Sr2Ag4ZnAl3 [P-4m2, #115] by r2SCAN => plasma frequency 5.05 eV, rms Fermi velocity 6.60 ×10⁵ m/s, resistivity times mean free path 13.7 ×10⁻¹⁶ Ω m², lowest plasma frequency 4.60 eV, highest plasma frequency 5.26 eV, resistivity times mean free path along best axis 12.0 ×10⁻¹⁶ Ω m²
BaCeUS6 [P-31c, #163] by r2SCAN+rVV10 => field gradient Vzz (U) 1.09 ×10²¹ V/m², field gradient's asymmetry (U) 0.00, field gradient Vzz (S) 0.83 ×10²¹ V/m², field gradient's asymmetry (S) 0.90, quadrupole coupling size (S) 1.40 MHz, highest NQR line (S) 0.789 MHz
MnTi4Se8 [F-43m, #216] by r2SCAN => mean Bader charge (Mn) 1.15 e, mean Bader charge (Ti) 1.68 e, mean Bader charge (Se) -0.99 e
La5Sb3Br [P63/mcm, #193] by r2SCAN+rVV10 => mean Bader basin volume (La) 25.3 Å³, mean Bader basin volume (Sb) 39.4 Å³, mean Bader basin volume (Br) 26.9 Å³
PdSn4P2 [P2/m, #10] by r2SCAN+rVV10 => field gradient Vzz (P) -1.05 ×10²¹ V/m², field gradient's asymmetry (P) 0.63
BaMgPt2In [I-4m2, #119] by r2SCAN => quadrupole coupling size (Mg) 2.39 MHz, highest NQR line (Mg) 0.717 MHz, field gradient Vzz (In) 1.09 ×10²¹ V/m², field gradient's asymmetry (In) 0.00, quadrupole coupling size (In) 20.4 MHz, highest NQR line (In) 3.40 MHz
TlAg2ScF6 [R-3] by r2SCAN => electrons per atom (filled shells, Tl 6s) 1.9, band centre from the valence band top (filled shells, Tl 6s) -2.27 eV, electrons per atom (filled shells, Tl 6p) 0.4, band centre from the valence band top (filled shells, Tl 6p) -3.62 eV, electrons per atom (filled shells, Ag 4d) 9.9, band centre from the valence band top (filled shells, Ag 4d) -0.52 eV
C8H8HoNO9 [P-1, #2] by r2SCAN+rVV10 => electron density of states mass 8.6 m_e, effective density of conduction states at 300 K 6.4e+20 per cm³, distance to the next conduction band 0.09 eV, hole mass 38 m_e, hole density of states mass 13 m_e, effective density of valence states at 300 K 1.2e+21 per cm³
MnIr3 [C2/m, #12] by r2SCAN => states at Fermi level with spin-orbit coupling 0.72 per eV per atom, cohesive energy with spin-orbit coupling 5.83 eV/atom
Ni7AlSn2As2 [I4/mmm, #139] by r2SCAN => interband ε2 (0.5 eV) 65, interband ε2 (0.75 eV) 53, interband ε2 (1 eV) 38, interband ε2 (1.25 eV) 37, interband ε2 (1.5 eV) 36, interband ε2 (2 eV) 21
Ni2Co3Te3O16 [Cm, #8] by r2SCAN+U => elastic constant (C11) 253 GPa, elastic constant (C12) 78.1 GPa, elastic constant (C13) 59.5 GPa, elastic constant (C22) 289 GPa, elastic constant (C23) 63.2 GPa, elastic constant (C33) 130 GPa
C15H9BrN2O [P-1, #2] by r2SCAN+rVV10 => bulk over shear modulus 2.26, longitudinal sound speed 3.48 km/s, transverse sound speed 1.83 km/s, mean sound speed 2.05 km/s, Debye temperature 276 K, minimum lattice thermal conductivity 0.81 W/(m K)
Cs3Hg2Br5Cl2 [I4/mmm, #139] by r2SCAN+rVV10 => mean Bader charge (Cs) 0.87 e, mean Bader charge (Hg) 0.80 e, mean Bader charge (Br) -0.56 e, mean Bader charge (Cl) -0.69 e
Zr2N2Te [P63/mmc, #194] by r2SCAN => energy of formation -1.65 eV/atom
TiPd8Ge2 [C2/m, #12] by r2SCAN => plasma frequency 2.99 eV, rms Fermi velocity 3.88 ×10⁵ m/s, resistivity times mean free path 23.5 ×10⁻¹⁶ Ω m², lowest plasma frequency 2.16 eV, highest plasma frequency 3.54 eV, resistivity times mean free path along best axis 17.6 ×10⁻¹⁶ Ω m²
RaPdF6 [R-3m, #166] by r2SCAN => field gradient Vzz (Ra) 0.82 ×10²¹ V/m², field gradient's asymmetry (Ra) 0.00, field gradient Vzz (F) 21.6 ×10²¹ V/m², field gradient's asymmetry (F) 0.16
KGdGeSe4 [P21] by r2SCAN+rVV10 => mean spins with what they induce (Gd) 7 μB
Ni2PtGa [P4/mmm, #123] by r2SCAN => resistivity times mean free path along worst axis 16.0 ×10⁻¹⁶ Ω m², spin polarisation of current 6 %
Li4Co2OF7 [Pc, #7] by r2SCAN+U => nearest neighbours (Co–O) 1.74 Å, nearest neighbours (Li–F) 1.89 Å
AcGaO3 [Pm-3m, #221] by r2SCAN => energy of formation -2.96 eV/atom
CaNi2Si [R-3m] by r2SCAN (remark: metallic, and in good metals electrons carry most of the heat) => electronic thermal conductivity by Wiedemann Franz at 300 K 74 W/(m K), bulk over shear modulus 2.19, longitudinal sound speed 5.65 km/s, transverse sound speed 3.01 km/s, mean sound speed 3.36 km/s, Debye temperature 390 K, minimum lattice thermal conductivity 0.99 W/(m K)
FrCaP [P4/nmm, #129] by HSE06 => calculated band gap 2.09 eV
CdHfCl6 [P-31c] by r2SCAN+rVV10 => electron density of states mass 4.7 m_e, effective density of conduction states at 300 K 2.6e+20 per cm³, distance to the next conduction band 0.00 eV, hole mass 4.0 m_e, hole density of states mass 13 m_e, effective density of valence states at 300 K 1.2e+21 per cm³
Sc2CoSi3 [Cm, #8] by r2SCAN => colour CIELAB (L*) 78, colour CIELAB (a*) 1, colour CIELAB (b*) 4, colour CIELAB (C*) 5